First-principles data

Task: estimate the r2SCAN+rVV10 result for C₂₀H₁₄Te₂ [C2/c, No. 15].
Answer: E_f 0.1 eV/atom

Task: estimate the r2SCAN+rVV10 result for BaLaSe₂ [R3̄m, No. 166].
Answer: E_f -2.3 eV/atom

Task: estimate the DFT (r2SCAN) result for CrNi₅P [P4/mmm, No. 123].
Answer: E_f -0.2 eV/atom

Task: estimate the DFT (r2SCAN) result for Ti4NiAu [P4/mmm].
Answer: E_f -0.3 eV/atom

Task: estimate the r2SCAN+rVV10 result for Rb₂(SH)Br [P2₁/m, No. 11].
Answer: E_f -1.3 eV/atom

Task: estimate the r2SCAN+rVV10 result for Pt(NH₃)₄Cl₂·4NH₃ [P2₁/c, No. 14].
Answer: E_f -0.5 eV/atom

Task: estimate the DFT (r2SCAN) result for Sc3Pt4Zn [P4/mmm].
Answer: E_f -1.2 eV/atom

Q: What does DFT (r2SCAN) give for Rh₂InP [Pmmn, No. 59]?
A: The E_f is -0.7 eV/atom.